First-principles data

compound  space group  case  measured  theory  remark  result
hexagonal Mg2Ni  -  -3% [0001] uniaxial strain, lateral dimensions fixed  -  LDA  -  density of states N(E) averaged over approximately EF ± 0.4 eV 0.428 states/eV per atom; E_strained − E_unstrained 7.116 meV atom⁻¹; longitudinal stress in uniaxial tension (+) or compression (−) -4.806 GPa
CuAu-I ordered Ga0.5In0.5As  -  +1% (001) biaxial strain, out-of-plane dimension fixed  -  PBEsol  -  wavenumber of the lowest-lying optical phonon at the Brillouin zone centre (negative if imaginary) 60.07 1/cm
intermetallic Ni3Sn2Bi2  Cm  -  -  PBE  -  density of states N(E) averaged over approximately EF ± 0.2 eV 0.504 states/eV per atom
Bi4 Br1 N1 O4  C2/m  -  -  PBE  -  volume 19.8 Å³/atom
Ta3ZrC4  Cmmm  on the lattice of Ta3TiC4  -  r²SCAN  -  mean NN distance 2.201 angstrom; average nearest-neighbor distance at the 6-coordinate Zr site 2.255 angstrom
SrTiO3  P63/mmc  +2.4% biaxial strain in the (0001) plane  -  PBE  -  harmonic mean of the directional hole effective masses 1.567 m_0; E_strained − E_unstrained 12.26 meV atom⁻¹; mean biaxial stress (tension positive) 6.526 GPa
ordered Ga0.5Al0.5  R-3m  (10-10) biaxial strain, ε = +3%  -  r²SCAN+rVV10  -  calculated band-gap energy 0.00 eV
GaY4N5  R3m  -  -  PBE  -  ρ 4.800 g/cm³; mean NN distance 2.186 angstrom; cell parameter a 3.647 angstrom; unit-cell parameter c 44.62 angstrom; average nearest-neighbor distance at the 4-coordinate Y site 2.260 angstrom
cubic cesium lead bromide  -  (111) biaxial strain, ε = +3%  -  LDA  -  calculated band-gap energy 1.42 eV
thortveitite-type magnesium pyroarsenate  -  [100] axis strained uniaxially by +1%  -  r²SCAN  doubtful  harmonic mean of the directional hole effective masses 1.351 m_0
molybdenum ditelluride (MoTe2)  -  2D form, under an in-plane biaxial strain of +3.6%  -  PBEsol  -  electron affinity (EA) 4.18 eV
Se1 Te2 Zn3  Imm2  -  -  SevenNet-0 (machine-learned potential)  -  volume 27.5 Å³/atom
MgGeSSe  R3m  -  -  rSCAN  -  harmonic mean of the directional hole effective masses 0.699 m_0
strontium manganese iron oxide Sr2MnFeO6  P4/mmm  -  -  PBEsol  -  density of states N(E) averaged over approximately EF ± 0.2 eV 0.275 states/eV per atom; spin polarisation near the Fermi level 32.24 %; maximum local spin moment 2.791 μ_B
Sc5AlN6  C2/m  +2% biaxial strain in the (001) plane  -  PBE  -  E_strained − E_unstrained 12.14 meV atom⁻¹; mean biaxial stress (tension positive) 8.870 GPa
zirconia (ZrO2)  Pnma  -  ZrO2 (baddeleyite, P21/c): formation enthalpy = -1097.5 kJ/mol (298 K)  PBE  -  E_form -3.34 eV per atom
ordered In0.5Ga0.5S  -  2D form, with the lattice vectors of InGaSe2  -  PBE  -  valence band maximum below the vacuum level 6.11 eV
barium strontium titanium oxide Ba2SrTi3O9  Pmm2  +4.5% shear, axes [100] and [001]  -  PBE  doubtful: the cells may differ in a second way, such as a distortion that only some of them made, so their differences needn't come from the stated change  mean NN distance 2.053 angstrom; shortest center-to-vertex distance in the Sr coordination polyhedron 2.659 angstrom; d_max from Sr to its first coordination shell 3.524 angstrom
In4SbAs3  P3m1  -0.8% biaxial strain in the (0001) plane  -  PBEsol0  -  calculated lowest direct bandgap 0.737 eV
MnP-type PdGe  Pnma  +1% uniaxial strain along [100], other dimensions held  -  PBE  -  mean NN distance 2.525 angstrom; shortest center-to-vertex distance in the Ge coordination polyhedron 2.525 angstrom; d_max from Ge to its first coordination shell 3.008 angstrom
ordered W0.5Mo0.5O3  Fm-3m  (001) biaxial strain, ε = +2.4%  -  r²SCAN  -  E_strained − E_unstrained 27.62 meV atom⁻¹; mean biaxial stress (tension positive) 13.28 GPa
cesium palladium iodide Cs2PdI6  I4/mmm  (001) biaxial strain, ε = +1%  -  MACE-MPA-0 (machine-learned potential)  -  volume 45.9 Å³/atom
nickel phosphorus triselenide (NiPSe3)  R3  -  -  r²SCAN+rVV10  -  harmonic mean of the directional hole effective masses 1.158 m_0; maximum local spin moment 1.290 μ_B
Ge1 Pd6 Si2  P-62m  [11-20] axis strained uniaxially by +1%  -  r²SCAN  -  average transverse strain -0.451 %